DFT results

| crystal | symmetry | theory | result |
|---|---|---|---|
| pyrochlore Lu2Ge2O7 | Fd-3m | r²SCAN | nearest-neighbour bond length d(Ge–O) 1.90 Å; nearest-neighbour bond length d(Lu–O) 2.12 Å |
| Tl₃ThBr₇ | Cm | r2SCAN+rVV10 | nearest-neighbour bond length d(Th–Br) 2.84 Å; nearest-neighbour bond length d(Tl–Br) 3.10 Å |